r2SCAN+rVV10 with HSE06 band edges predicts that the point defect Si$_{\mathrm{i}}$ in As$_{2}$Se$_{3}$ (C2/m) (remark: a charge may not be stable; a lower state may be missing; this method missed its lab check) has a (4+/2+) level relative to the valence band maximum of 0.04 eV and a (4+/2+) level's depth below the conduction band minimum of 1.02 eV.
DD-r2SCAN gives the point defect N$_{\mathrm{O}}$ in baddeleyite-type HfO$_{2}$ (at the O site with 3 Hf neighbors (average distance 2.08 Å), spin moment 1 μB in the +4 charge state and 0 μB in the +3 charge state, with the +4 charge state in a metastable structure) (remark: it has rearranged away from the named sites; one charge is never the lowest (negative U)) a (4+/3+) level relative to the valence band maximum of 1.62 eV and a (4+/3+) level's depth below the conduction band minimum of 4.96 eV.
DD-r2SCAN gives the point defect Ga$_{\mathrm{i}}$ in InGaZnO$_{4}$ (P2/m) (cation-ordered structure, total magnetic moment 1 μB for q = +2 and 0 μB for q = +1, metastable configuration at q = +2) (remark: one charge is never the lowest (negative U); the same atoms are lower as another defect) a (2+/+) level relative to the valence band maximum of 3.18 eV and a (2+/+) level's depth below the conduction band minimum of 0.90 eV.
r2SCAN+rVV10 with HSE06 band edges predicts that the point defect Cl$_{\mathrm{i}}$ in h-BN (P6$_{3}$/mmc) (remark: a lower state may be missing; the host's gap may be too narrow) has a (+/0) level relative to the valence band maximum of 1.17 eV, a (+/0) level's depth below the conduction band minimum of 4.34 eV, a (0/-) level relative to the valence band maximum of 1.93 eV and a (0/-) level's depth below the conduction band minimum of 3.58 eV.
HSE06 gives a vacancy of W in free-standing monolayer WS2 (2H) under 2% biaxial compression (remark: such values missed their lab check) a (0/-) level relative to the valence band maximum of 1.34 eV, a (0/-) level's depth below the conduction band minimum of 1.21 eV, a Fermi-level position of the 0/-1 charge-state transition, with the vacuum level as zero of -4.69 eV, a (-/2-) level relative to the valence band maximum of 2.39 eV, a (-/2-) level's depth below the conduction band minimum of 0.16 eV and a Fermi-level position of the -1/-2 charge-state transition, with the vacuum level as zero of -3.64 eV.
DD-RSH-CAM gives the point defect As$_{\mathrm{O}}$ in ferroelectric LiTaO$_{3}$ (remark: this method missed its lab check) a (3+/+) level relative to the valence band maximum of 4.74 eV, a (3+/+) level's depth below the conduction band minimum of 1.88 eV, a (+/-) level relative to the valence band maximum of 4.83 eV and a (+/-) level's depth below the conduction band minimum of 1.79 eV.
HSE06 + a hydrogenic model with r2SCAN's band mass gives a B-for-Zn substitution in zincite (zinc monoxide) (remark: the host's gap may be too narrow; this method missed its lab check) a (+/0) level relative to the valence band maximum of 2.51 eV and a (+/0) level's depth below the conduction band minimum of 0.03 eV.
r2SCAN with HSE06 band edges gives the point defect Ti$_{\mathrm{Al}}$ in Al$_{7}$BN$_{8}$ (Cm) (chemically ordered alloy, 4b site, 4 N neighbors, mean bond length 1.90 Å) (remark: less sure for a partly filled d or f shell; a charge may not be stable; the carriers may be the host's own; the host's gap may be too narrow; this method missed its lab check) a (-/2-) level relative to the valence band maximum of 4.79 eV and a (-/2-) level's depth below the conduction band minimum of 0.30 eV.
r2SCAN predicts that the point defect N$_{\mathrm{i}}$ in β-Si$_{3}$N$_{4}$ (net spin moment: 1 μB for charge -2, 0 μB for charge -3, metastable defect configuration for charge -3) (remark: one charge is never the lowest (negative U); this method missed its lab check) has a (2-/3-) level relative to the valence band maximum of 2.64 eV and a (2-/3-) level's depth below the conduction band minimum of 2.35 eV.
r2SCAN predicts that Mg on Al's site in wurtzite AlN (P63mc) (in its lowest form at each charge) (remark: not checked against measurements) has a (0/-) level relative to the valence band maximum of 0.33 eV, a pressure derivative of the (0/-1) level position above the valence-band maximum of 1 meV/GPa and a pressure coefficient of E$_{C}$ − ε(0/-1) of 41 meV/GPa. Experimentally, AlN (P63mc) has a defect level above the valence band of 510 meV, or 0.51 eV (for Mg, acceptor, approximate value, optical and electrical measurements).
r2SCAN predicts that a nearest-neighbor As$_{\mathrm{B}}$–H$_{\mathrm{i}}$ pair in zincblende BAs (charge-state-specific ground-state geometry) (remark: not checked against measurements) has a (+/0) level relative to the valence band maximum of 1.15 eV, a pressure derivative of the (+1/0) level position above the valence-band maximum of -3 meV/GPa and a pressure coefficient of E$_{C}$ − ε(+1/0) of -4 meV/GPa.
r2SCAN gives a vacancy of O in hexagonal La2O3 (P-3m1) (on the O site with 6 La neighbours at a mean 2.73 Å, net spin 0 μB at charge 0 and 1 μB at charge -1) (remark: one charge is never the lowest (negative U); one charge would lose its carrier to a band; the host itself traps this carrier about as well; this method missed its lab check) a (0/-) level relative to the valence band maximum of 4.28 eV and a (0/-) level's depth below the conduction band minimum of -0.05 eV.
dielectric-dependent range-separated hybrid r2SCAN predicts that Se on W's site in free-standing monolayer WSe2 (2H) under 2% biaxial tension (remark: such values missed their lab check) has a (+/0) level relative to the valence band maximum of 0.46 eV, a (+/0) level's depth below the conduction band minimum of 1.83 eV, a Fermi-level position of the +1/0 charge-state transition, with the vacuum level as zero of -5.39 eV, a (0/-) level relative to the valence band maximum of 1.60 eV, a (0/-) level's depth below the conduction band minimum of 0.69 eV and a Fermi-level position of the 0/-1 charge-state transition, with the vacuum level as zero of -4.25 eV.
G0W0@r2SCAN + r2SCAN relaxation energies predicts that N on O's site in ZrO2 (Pca21) (on the 4a site with 3 Zr + 1 O neighbours at a mean 2.23 Å) (remark: the host's gap may be too narrow; not converged with the cell's size; not checked against measurements) has a (4+/3+) level relative to the valence band maximum of 0.79 eV, a (3+/2+) level relative to the valence band maximum of 1.74 eV, a (2+/0) level relative to the valence band maximum of 1.85 eV and a (0/-) level relative to the valence band maximum of 2.18 eV.
DD-RSH-CAM predicts that the point defect K$_{\mathrm{C}}$ in diamond (C) has a (+/0) level relative to the valence band maximum of 2.30 eV, a (+/0) level's depth below the conduction band minimum of 3.26 eV, a (0/-) level relative to the valence band maximum of 3.38 eV, a (0/-) level's depth below the conduction band minimum of 2.18 eV, a (-/2-) level relative to the valence band maximum of 4.50 eV and a (-/2-) level's depth below the conduction band minimum of 1.06 eV.
HSE06 gives the point defect B$_{\mathrm{i}}$ in GaAs (remark: a lower state may be missing; spin-orbit coupling matters here, and is left out; this method missed its lab check) a (+/-) level relative to the valence band maximum of 1.08 eV and a (+/-) level's depth below the conduction band minimum of 0.27 eV.
HSE06 gives an adatom of Bi on free-standing monolayer GaS (remark: a charge is only barely stable; such values missed their lab check) a (0/-) level relative to the valence band maximum of 3.19 eV, a (0/-) level's depth below the conduction band minimum of 0.05 eV and a Fermi-level position of the 0/-1 charge-state transition, with the vacuum level as zero of -3.59 eV.
HSE06 predicts that the point defect La$_{\mathrm{Ge}}$ in ordered Ge$_{0.25}$Si$_{0.75}$ (P$\bar{4}$m2) (alloy with ordered site occupancies) (remark: less sure for a partly filled d or f shell; this method missed its lab check) has a (+/-) level relative to the valence band maximum of 0.43 eV and a (+/-) level's depth below the conduction band minimum of 0.50 eV.
r2SCAN predicts that a nearest-neighbor Ga$_{\mathrm{Si}}$–Zn$_{\mathrm{Si}}$ pair in Si (charge-state-specific ground-state geometry) has a (0/-) level relative to the valence band maximum of 0.11 eV, a pressure derivative of the (0/-1) level position above the valence-band maximum of -2 meV/GPa and a pressure coefficient of E$_{C}$ − ε(0/-1) of -16 meV/GPa.
DD-RSH-CAM predicts that the point defect W$_{\mathrm{i}}$ in hexagonal MoSi$_{2}$ (remark: an unsure finite-size correction; a lower state may be missing; spin-orbit coupling matters here, and is left out; less sure for a partly filled d or f shell; a charge may not be stable; this method missed its lab check) has a (2+/0) level relative to the valence band maximum of 0.14 eV and a (2+/0) level's depth below the conduction band minimum of 0.22 eV.
r2SCAN with HSE06 band edges predicts that the point defect Si$_{\mathrm{i}}$ in ordered Hf$_{0.5}$Zr$_{0.5}$O$_{2}$ (P$\bar{1}$) (alloy with ordered site occupancies) (remark: a lower state may be missing; an unsure finite-size correction; the host's gap may be too narrow) has a (4+/2+) level relative to the valence band maximum of 3.50 eV and a (4+/2+) level's depth below the conduction band minimum of 1.88 eV.
dielectric-dependent range-separated hybrid r2SCAN predicts that Se_Pd point defect in a free-standing Cairo-pentagonal PdSe$_{2}$ monolayer (remark: such values missed their lab check) has a (+/0) level relative to the valence band maximum of 0.26 eV, a (+/0) level's depth below the conduction band minimum of 2.54 eV, a Fermi-level position of the +1/0 charge-state transition, with the vacuum level as zero of -6.04 eV, a (0/-) level relative to the valence band maximum of 2.64 eV, a (0/-) level's depth below the conduction band minimum of 0.16 eV and a Fermi-level position of the 0/-1 charge-state transition, with the vacuum level as zero of -3.66 eV.
DD-PBE0 on r2SCAN geometries gives interstitial Co in organosilicate glass (SiCOH) with a CH3/Si ratio of 2/3 (averaged over cells with only the lowest-energy site of each counted) (remark: not checked against measurements; the glass is a bond-switching model) a (2+/+) level relative to the valence band maximum of 4.48 eV, a (+/0) level relative to the valence band maximum of 6.05 eV and a (0/-) level relative to the valence band maximum of 7.88 eV.
HSE06 gives the point defect V$_{\mathrm{Sc}}$ in bixbyite Sc$_{2}$O$_{3}$ (charge-state-specific ground-state geometry) (remark: its two charges lie on unlike sites or axes; not checked against measurements) a (0/3-) level relative to the valence band maximum of 1.79 eV, a pressure derivative of the (0/-3) level position above the valence-band maximum of 13 meV/GPa and a pressure coefficient of E$_{C}$ − ε(0/-3) of -5 meV/GPa.